{"compound": "Sc₂VO₅", "space_group": "P1, No. 1", "method": "r2SCAN+U", "remark": "the magnetic order is undecided", "net magnetization [μB per atom]": 0.12}
{"compound": "β-BiAsO₄", "method": "HSE06", "net magnetization [μB per atom]": 0.00}
{"compound": "SrAlSiH", "space_group": "P3m1, No. 156", "method": "r2SCAN+rVV10", "net magnetization [μB per atom]": 0.00}
{"compound": "LiNi₃AlO₅", "space_group": "Cm, No. 8", "method": "r2SCAN+U", "net magnetization [μB per atom]": 0.00}
{"compound": "CaMg2Sb2", "space_group": "P-3m1", "method": "r2SCAN", "net magnetization [μB per atom]": 0.00}
{"compound": "In₇BSe₂₀", "space_group": "Cm, No. 8", "method": "r2SCAN+rVV10", "net magnetization [μB per atom]": 0.00}
{"compound": "Na₄MnO₄", "space_group": "P-1, No. 2", "method": "r2SCAN+U", "remark": "the magnetic order is undecided", "net magnetization [μB per atom]": 0.33}
{"compound": "Dy₁₃Tl₂", "space_group": "P-1, No. 2", "method": "r2SCAN", "remark": "4f moments left out; the magnetic order is undecided", "net magnetization [μB per atom]": 0.00}
{"compound": "Ta₈Al", "space_group": "I4/mmm, No. 139", "method": "PBEsol", "net magnetization [μB per atom]": 0.00}
{"compound": "Pd3Se", "space_group": "Cmcm", "method": "r2SCAN", "net magnetization [μB per atom]": 0.00}
{"compound": "Y₂Pd₅Cu₅", "space_group": "Pmmm, No. 47", "method": "r2SCAN", "net magnetization [μB per atom]": 0.00}
{"compound": "Ti2Nb3B6", "space_group": "Amm2", "method": "r2SCAN", "net magnetization [μB per atom]": 0.00}
{"compound": "NaZr₄Se₈", "space_group": "R-3m, No. 166", "method": "r2SCAN", "net magnetization [μB per atom]": 0.00}
{"compound": "BaIn₆Sn", "space_group": "P4/mmm, No. 123", "method": "r2SCAN", "net magnetization [μB per atom]": 0.00}
{"compound": "Zr₅N₃", "space_group": "C2/c, No. 15", "method": "r2SCAN", "net magnetization [μB per atom]": 0.00}
{"compound": "CsFe4As2", "space_group": "R-3m", "method": "r2SCAN", "remark": "the magnetic order is undecided", "net magnetization [μB per atom]": 1.58}
{"compound": "Zr₂TiN₃", "space_group": "Immm, No. 71", "method": "r2SCAN", "net magnetization [μB per atom]": 0.00}
{"compound": "KAgBi2O4", "space_group": "C2", "method": "r2SCAN+rVV10", "net magnetization [μB per atom]": 0.00}
{"compound": "NdCuS₂", "space_group": "P2₁/c, No. 14", "method": "r2SCAN", "remark": "4f moments left out", "net magnetization [μB per atom]": 0.00}
{"compound": "LiSr₂Hg", "space_group": "Amm2, No. 38", "method": "r2SCAN+rVV10", "net magnetization [μB per atom]": 0.00}
{"compound": "La2Ir7", "space_group": "R-3m", "method": "r2SCAN", "net magnetization [μB per atom]": 0.00}
{"compound": "PrCoB", "space_group": "P4/nmm, No. 129", "method": "r2SCAN+rVV10", "remark": "4f moments left out; the magnetic order is undecided", "net magnetization [μB per atom]": 0.10}
{"compound": "BaSr₂MgSi₂O₈", "space_group": "P-3m1, No. 164", "method": "HSE06", "net magnetization [μB per atom]": 0.00}
{"compound": "La₂Zn₁₇", "space_group": "R-3m, No. 166", "method": "r2SCAN", "net magnetization [μB per atom]": 0.00}